CaCl2 in Fm-3m, (001) biaxial strain, ε_∥ = +3%, ε_⊥ = 0 / GGA-PBEsol / average distance from each atom to its closest neighbor 2.926 angstrom / shortest Cl–neighbor distance in the first coordination shell 2.926 angstrom / longest Cl bond length in the first coordination shell 2.926 angstrom
CdSnP2 in R3m, -2.4% [1-100] uniaxial strain, lateral dimensions fixed / GGA-PBEsol / average distance from each atom to its closest neighbor 2.481 angstrom / shortest Cd–neighbor distance in the first coordination shell 2.463 angstrom / longest Cd bond length in the first coordination shell 2.602 angstrom
LaCd in Pm-3m, in the LaZn lattice / GGA-PBEsol / average distance from each atom to its closest neighbor 3.194 angstrom / Cd-site bond length averaged over the 8 nearest neighbours 3.194 angstrom
PbSrZr2O6 in P4/mmm, on the lattice of PbSrTi2O6 / r²SCAN / average distance from each atom to its closest neighbor 2.121 angstrom / Zr-site bond length averaged over the 6 nearest neighbours 1.964 angstrom
Na4MoWO8 in F-43m, +2.4% [110] uniaxial strain, lateral dimensions fixed / r²SCAN / average distance from each atom to its closest neighbor 1.955 angstrom / shortest Mo–neighbor distance in the first coordination shell 1.779 angstrom / longest Mo bond length in the first coordination shell 1.779 angstrom
LuH2 in Fm-3m, in the LaH2 lattice / GGA-PBE / average distance from each atom to its closest neighbor 2.451 angstrom / Lu-site bond length averaged over the 8 nearest neighbours 2.451 angstrom
ordered Sn0.5Si0.5C in P-6m2, in the GeSiC2 lattice / r2SCAN+rVV10 / average distance from each atom to its closest neighbor 1.819 angstrom / Sn-site bond length averaged over the 3 nearest neighbours 1.819 angstrom
Ga4TeSeS2 in P3m1, (0001) biaxial strain, ε_∥ = +1.5%, ε_⊥ = 0 / rVV10 / average distance from each atom to its closest neighbor 2.495 angstrom / shortest S–neighbor distance in the first coordination shell 2.450 angstrom / longest S bond length in the first coordination shell 2.454 angstrom